Simulation summary

Compound; Symmetry; Method; Heat of formation [eV/atom]; expt.
CuMn2NiO6; P1; r2SCAN+U; -1.53; -
HfO7SrTi2; I-4m2; DFT (r2SCAN); -3.45; -
Mn2Si; P-62m; DFT (r2SCAN); -0.32; -
lithium metasilicate; C2/m; DFT (r2SCAN); -2.66; Li2SiO3 (Cmc21): formation enthalpy -1648.1 kJ/mol (298 K)
Hf3OS5; Cm; r2SCAN+rVV10; -2.07; -
CaFeN; P42/mmc; DFT (r2SCAN); -0.72; -
Cu10HgZn4Ge4SiTe20; I-4; hybrid DFT (HSE06); -0.29; -
rutile-type tellurium dioxide; -; DFT (r2SCAN); -0.72; TeO2 (P41212): formation enthalpy -78 kcal/mol (298 K)